CaGaNO [Pca2₁] / AK13 / energy at which optical absorption first reaches 10 per micrometre: 4.844 eV / refractive index at 589 nm: 1.969 / refractive index at 193 nm: 2.454 / extinction coefficient at 193 nm: 0.695
Ta4SnC2Te [P-6m2] / PBEsol / ΔEf: -0.37 eV/atom
strontium nickel chloride SrNiCl₆ [R3̄] / PBEsol / elastic stiffness c11: 42.08 GPa / elastic stiffness c12: 23.54 GPa / elastic stiffness c13: 22.94 GPa / elastic stiffness c33: 49.68 GPa / elastic stiffness c44: 10.86 GPa
Y4Ag4Se3STe4 [Pm] / HSE06 / a-axis lattice constant: 7.972 angstrom / lattice parameter b: 4.592 angstrom / cell parameter along the c axis: 12.05 angstrom / density: 6.045 g/cm³ / mean nearest-neighbor separation: 2.807 angstrom / interaxial angle β in the conventional cell: 102.8 degrees
scandium aluminum oxide ScAlO₃ [P2₁/m] / RS-DDH / calculated smallest direct gap: 8.244 eV
Fe₂Pt₃Pd₇ intermetallic [C2/m] / HSE06 / net magnetic moment μ: 0.90 μB per atom
thallium tungsten bromide Tl₂WBr₆ [Fm3̄m], (111) plane strained biaxially by -3% / r2SCAN+SOC / V/N: 29.6 A^3/atom
lanthanum chromium oxide LaCrO₄ [C2/c], in the unit cell of LaMoO₄ / r2SCAN / mean nearest-neighbor separation: 1.842 angstrom / average Cr-site bond length (4 nearest neighbors): 1.722 angstrom